crystal & space group & case & theory & remark & result \\
\hline
In_3 adsorbed on the (2×2) O(hcp)/Ru(0001) surface at 0.25 ML O coverage & - & lowest form found, unreacted with the surface & RPBE & the same calculation in r2SCAN+rVV10 missed its lab check; a cluster fell apart in this method; the heaped form may be barely stable, or a saddle & Eb/n relative to isolated adatoms (positive = attractive) -0.01 eV; ΔE for detaching one adatom to infinite separation on the surface -0.02 eV; energy released per atom on forming the adsorbed cluster from free gas-phase atoms (positive if exothermic) 2.37 eV \\
Ir(MeCp)(cod) adsorbed on Ir(111) & - & cod: 1,5-cyclooctadiene & rev-vdW-DF2 & - & adsorption zero-point energy difference, adsorbed minus free state -0.1 eV; net Bader charge of the adsorbate 0.36 e; work-function difference between the surface with and without the adsorbate, one adsorbate per 1.61 nm² -1.64 eV; wavenumber of the stiffest harmonic adsorbate mode 3131 cm⁻¹ \\
Cu2O(100) with 5.6 bridging OH per nm² (a model of copper's native oxide) & - & MoCl5 adsorbed on a full inhibitor layer of bis(dimethylamino)dimethylsilane (bound by SiMe2(NMe2)2 + H* → SiC4H12N* + C2H7N; 1.4 per nm²), less one molecule per cell,, 1.43 nm² cell & transition-state theory on r2SCAN+rVV10 & not checked against measurements; with estimated vibrations & activation energy of non-dissociative desorption at 400 °C (Arrhenius) 2.96 eV; log10 of the desorption prefactor of the molecularly adsorbed species in s⁻¹ at 400 °C 16.9; lg(k_des/s⁻¹), molecular desorption, T = 250 °C -11.6; lg(k_des/s⁻¹), molecular desorption, T = 400 °C -5.3; lg(k_des/s⁻¹), molecular desorption, T = 550 °C -1.2 \\
C49 HfSi2 & Cmcm, No. 63 & - & r2SCAN+rVV10//rev-vdW-DF2 & not checked against measurements & harmonic formation free energy at 200 °C -0.582 eV/atom; harmonic formation free energy at 300 °C -0.580 eV/atom; harmonic formation free energy at 400 °C -0.578 eV/atom \\
Mo native oxide, modeled as a-MoO3 with 4.1 OH/nm² & - & HfCl4 adsorbed on a full inhibitor layer of (dimethylamino)trimethylsilane (bound by SiMe3(NMe2) + H* → SiC3H9* + C2H7N; 2.7 per nm²), 1.46 nm² cell, gas at 10 Pa & transition-state theory on r2SCAN+rVV10 & not checked against measurements; one patch of a glass that a learned potential made; with estimated vibrations & log10 of the equilibrium site occupancy (fraction of sites) by the intact molecule at 250 °C, neglecting reactions -4.1 \\
amorphous SiO2 surface with 4.1 OH nm⁻² & - & etch step (*O)2SiF(OH) + HF(g) + NH3(g) → (*O)SiF2(OH) + *OH + NH3(g) (HF breaking the Si-O back bond, with NH3 as the proton's relay), at a site where one Si atom starts bonded to F at 1.59, O at 1.59, O at 1.61, O at 1.63 Å, 1.45 nm² cell & ωB97M-V//r2SCAN+rVV10 & r2SCAN+rVV10 missed its lab check on barriers; one patch of a glass that a learned potential made; one site of one small amorphous model; the reference surface relaxed to a lower form; the surface is metastable, as it has a lower form & forward activation barrier starting from the adsorbed reactant 0.47 eV; apparent activation barrier relative to the separated reactants -0.93 eV; energy barrier of the back reaction from an intermediate 0.31 eV \\
C2 adsorbed on Si-terminated HfSi(210) (axes b < c < a) & - & - & rev-vdW-DF2 & this method missed its lab check & formation energy referenced to gas-phase CH4 and H2 3.30 eV \\
GaAs & - & platinum on the gallium site (Pt_Ga), charge -1, no free-carrier scattering, 1e20 defects/cm³ & r2SCAN + T-matrix and Boltzmann transport & this method missed its lab check on dopants that give free carriers; the defect's scattering is probably a little low; rough, as its electronic state depends on the k-points; sensitive to a small gap between the defect's levels & lattice thermal conductivity at 300 K with defect scattering from force-constant changes only 22.4 W/(m·K) \\
O-terminated TiN(111) (1 ML of O on the sites of the next N layer, with H on one third of the O atoms) & - & Hf atom (in C6H18HfN3; bonded to 3 N, and to O of the surface) of the adsorbed product of the step O-H* + Hf(NMe2)4 → O-Hf(NMe2)3* + HNMe2, coverage 1.08 per nm² & RPBE ΔSCF on r2SCAN+rVV10 geometries & not checked against measurements; an idealized termination; the product may have lower forms; the hole is probably overscreened in this small cell; less sure for a transition metal in a compound & core-level Hf 4f7/2 binding-energy shift (relative to Hf bonded to 4 N in gaseous Hf(NMe2)4, after adding the adsorbate-free surface's work function) -0.75 eV \\
surface step Ti(CH3)Cl3* + SiH3* → Ti(CH3)Cl2* + SiH3Cl* on the silicon-terminated (111) face of C54 TiSi2 & - & - & RPBE//rev-vdW-DF2 & this method puts whole depositions too far uphill; a pose that displaces a surface atom is lower; a pose with a barely broken bond is lower & energy change of the surface reaction, each species adsorbed on its own 0.62 eV \\
fluorine substituting for oxygen in amorphous InGaZnO4 generated with a cooling rate of 3 K/ps & - & Fermi level at the conduction band minimum, against ½F2 and ½O2 & r²SCAN & a learned potential made the glass; not checked against measurements; some sites trap no further electrons; some of its traps are shallow in r2SCAN, and may ionise in a larger cell & std. dev. of formation energy over sites, q = -1 0.59 eV \\
polar Pca2₁ phase of HfO2 with 6.25 cat.% Al and compensating vacancies on 1.56% of O sites & - & clamped to the polar phase's (001) plane at -2% biaxial strain, in its own lowest orientation, one quasi-random Hf30Al2O63 cell & HSE06 on r2SCAN+rVV10 geometries & not checked against measurements & total energy difference with respect to the Pca2_1 ferroelectric film -29.5 meV per formula unit \\
Al3Zr & Pm-3m, No. 221 & zirconium vacancy (V_Zr) & r²SCAN & this method missed its lab check on diffusion in compounds & Em 3.62 eV; Ea of diffusion including the defect formation energy, stoichiometric compound at 300 °C 4.29 eV \\
Pd2PbBi & Cmc21, No. 36 & r2SCAN structure, axes b < a < c & GGA-PBEsol & - & average carrier speed at the Fermi level 6.01 ×10⁵ m/s \\
gas-phase reaction GeCl3(OMe) → GeCl3 + OMe & - & - & PBE0-D3(BJ) & not checked against measurements & ΔH_diss(298 K) of the bond 331.2 kJ/mol; reaction entropy change at 298 K, 1 bar 170 J/(mol K) \\
the reactant complex of the gas-phase reaction Ru(cyclo[CHCHCHCHN])(EtCp) + C6H5OH → Ru(OC6H5)(EtCp) + cyclo[CHCHCHCHNH] & - & singlet; second reactant: a molecular model of a phenolic hydroxyl; surface modeled: an oxidised carbon mask, or a resist & PBE0-D3(BJ)//ωB97X-D3(BJ) & not checked against measurements & enthalpy relative to the separated reactants at 298 K -53.4 kJ/mol \\
the gas-phase reaction MoO2Br2 + NH3 → MoO2Br(NH2) + HBr & - & - & transition-state theory on PBE0-D3(BJ) & not checked against measurements; the barrier from the reactants' complex may be much higher & log10(k′/s⁻¹), with k′ the pseudo-first-order rate constant at 100 Pa co-reactant and 200 °C -4.5; log10(k′/s⁻¹), with k′ the pseudo-first-order rate constant at 100 Pa co-reactant and 300 °C -3.2; log10(k′/s⁻¹), with k′ the pseudo-first-order rate constant at 100 Pa co-reactant and 400 °C -2.3 \\
gas-phase electron-impact dissociative ionization Co(SiH3)(CO)2 + e⁻ → CO⁺ + Co(SiH3)(CO) + 2e⁻ & - & - & ωB97M-V//ωB97X-D3(BJ) & not checked against measurements; a ground state's spin is unsure & thermochemical threshold at 0 K 14.99 eV \\
amorphous In-Ga-Zn oxide (In:Ga:Zn = 4:2:3) & - & O atom (bonded to 2 In, 1 Ga and 1 Zn at 1.88 to 2.24 Å), defect-free, quenched sample 6 & HSE06 on r2SCAN geometries & such values missed their lab check; a learned potential made the glass & ¹⁷O quadrupole coupling constant (C_Q) 2.66 MHz \\
Co & Fm-3m & free-standing 1.73 nm thick (100) film, 10 atomic layers, 300 K, current along [011] & GGA-PBEsol & not checked against measurements & ballistic conductance per unit width G/W 32.6 G₀/nm; ballistic Landauer conductance per cross-sectional area G/A 1.46 ×10¹⁵ S/m²; area-normalized ballistic conductance relative to bulk 0.878; electrical conductivity normalized to the bulk value for the same constant relaxation time 0.847; ratio of majority-spin to total ballistic conductance 36 % \\
gaseous Si(CF3)2 & - & name: bis(trifluoromethyl)silicon & ωB97M-V//ωB97X-D3(BJ) & - & adiabatic electron affinity Eea 2.27 eV \\
amorphous In-Zn oxide (In:Zn = 1:1) & - & O atom (neighbours Zn at 1.95 Å (which has 4 O), In at 2.09 Å (5 O), In at 2.11 Å (5 O); 2.64 Å from the defect) at an O vacancy (charge +1; the missing O was bonded to 2 In and 1 Zn; nearest metals In at 1.9 Å, In at 2.0 Å, Zn at 2.1 Å, Zn at 3.4 Å and Zn at 3.4 Å) & HSE06 on r2SCAN geometries & not checked against measurements; a learned potential made the glass; it may ionize in a larger cell; this form is never the stable one in HSE06 & oxygen-17 isotropic hyperfine coupling (HFC) -53.7 MHz; principal ¹⁷O hyperfine coupling constant of smallest magnitude -47.0 MHz; ¹⁷O hyperfine principal value (intermediate in magnitude) -47.7 MHz; principal ¹⁷O HFCC (largest in magnitude) -66.5 MHz \\
the reaction acac* → CH3C(CH)O* + CH3CO* on Cu(111) & - & acac: acetylacetonate & harmonic transition-state theory on rev-vdW-DF2 & this method missed its lab check on barriers & log10 of the forward rate constant in s⁻¹ at 200 °C -0.9; log10 of the forward rate constant in s⁻¹ at 300 °C 1.4; log10 of the forward rate constant in s⁻¹ at 400 °C 3.0; log10 of the reverse reaction rate per site in s⁻¹ at unit coverages and 300 °C 9.6 \\
MoSi2 & I4/mmm, No. 139 & silver on the molybdenum site (Ag_Mo) & r2SCAN + defect scattering theory & not checked against measurements; only the initial slope, as a whole at.% may add far less & average residual resistivity per at.% over crystal directions, dilute limit 141 μΩ cm per at.%; specific residual resistivity along the a axis (dilute limit) 195 μΩ cm per at.%; out-of-plane (c-axis) residual resistivity per at.%, dilute limit 33.1 μΩ cm per at.% \\
amorphous Ga2O3 & - & O atom (bonded to 3 Ga at 1.83 to 1.97 Å), defect-free, quenched sample 1 & HSE06 on r2SCAN geometries & such values missed their lab check; a learned potential made the glass & ¹⁷O quadrupole coupling constant (C_Q) 5.63 MHz \\
near-interface V_O, monoclinic HfO2(001) on amorphous SiO2 & - & 2.0 Å into the amorphous SiO2 from interface 1, at a site bonded to 2 Si, Fermi level at the VBM of monoclinic HfO2, against O2 molecules & HISS & one site in one model; a nearby site is lower; a lower state of another sort isn't counted; not checked against measurements & formation energy of the 0 charge state 5.84 eV \\
Si & Fd-3m, No. 227 & cleavage through a sheet of interstitial Li in the (111) plane, 1.95 Li per nm² or 1 per 4 primitive cells of the plane, neutral cell, cut between atomic planes 2.36 Å apart & r²SCAN & on a k-mesh that may miss the band edges & calculated band gap at a rigid opening of 2.2 Å 0.00 eV \\
the reaction IrCp(CO)2* → Ir(CO)2* + (Cp)* on Al/Ir-terminated IrAl(110) & - & - & optB88-vdW//rev-vdW-DF2 & this method puts whole depositions too far uphill & energy change of the surface reaction, each species adsorbed on its own -0.17 eV \\
PO adsorbed on Ni-terminated δ-Ni2Si(100) (axes b < a < c) & - & - & rev-vdW-DF2 & - & net Bader charge of the adsorbate -0.90 e; work-function difference between the surface with and without the adsorbate, one adsorbate per 1.05 nm² 0.13 eV; wavenumber of the stiffest harmonic adsorbate mode 473 cm⁻¹ \\
gaseous TiCl3(NH2) & - & - & PBE0-D3(BJ) & - & minimum Ti-Cl distance from the central atom to a ligand 2.182 Å; longest Ti-Cl bond length, centre to ligand 2.193 Å; R(Ti-N), central atom-ligand 1.839 Å; intrinsic atomic orbital partial charge on the central titanium 1.26 e; net Bader charge on the Ti center 2.10 e \\
amorphous Al2O3 surface at a coverage of 7.2 OH per nm² & - & N atom (bonded to 2 C and Si, and to Al of the surface) of intact adsorbed trimethyl(pyrrolidino)silane, coverage 0.90 per nm² & PBEsol ΔSCF on r2SCAN+rVV10 geometries & not checked against measurements; one small patch, and a learned potential made the glass; the surface is metastable, as it has a lower form; a bond of the surface opens & core-level N 1s binding-energy shift (relative to N bonded to 2 C and Si in gaseous SiMe3(NC4H8)) 1.29 eV \\
polar orthorhombic Hf0.5Zr0.5O2 (space group 29) with a cation-site Ce fraction of 25% & - & stress-free, one quasi-random Hf12Zr12Ce8O64 cell, uniform polarization reversal with oxygen crossing the cation planes, through Pbcm & HSE06 on r2SCAN+rVV10 geometries & - & calculated band gap Eg (at the transition state) 3.6 eV \\